{"compound": "Au₃Hf", "space_group": "R-3m, #166", "method": "PET-OMat-S (machine-learned potential)", "formation energy per atom [eV/atom]": -0.37}
{"compound": "Cd₆SSe₄Te", "space_group": "P3m1, #156", "method": "Stillinger-Weber (force field)", "polycrystalline shear modulus in the Voigt-Reuss-Hill approximation [GPa]": 29.27, "E_Hill [GPa]": 73.89, "elastic stiffness coefficient c11 [GPa]": 90.82, "elastic stiffness coefficient c12 [GPa]": 32.80, "elastic stiffness coefficient c13 [GPa]": 29.95, "elastic stiffness coefficient c33 [GPa]": 99.01}
{"compound": "ScAuSTe", "space_group": "R3m, #160", "method": "PBE+D3(BJ)", "formation energy per atom [eV/atom]": -0.72}
{"compound": "InBAsSb", "space_group": "Pmm2, #25", "method": "r2SCAN meta-GGA", "N(E) within ~0.2 eV of EF [states/eV per atom]": 0.436, "average Fermi velocity [10⁵ m/s]": 6.695}